First-principles data

1. monoclinic CaF₈H₂Pt [C2/m]: r2SCAN+rVV10 calculated VBM–CBM gap 3.10 eV
2. rhombohedral AlCHf₂ [R3̄m]: r2SCAN average interband ε₂ between 800 and 2500 nm 22
3. orthorhombic Mg₄Ni₄Y₃ [Immm]: r2SCAN real dielectric function ε_1(633 nm) -9.0, imaginary part of the relative permittivity at 633 nm 17
4. orthorhombic La₂RhZn₅ [Cmcm]: r2SCAN reflectance at 450 nm 56 %, reflectance at 550 nm 59 %, reflectance at 633 nm 64 %, reflectance at 650 nm 65 %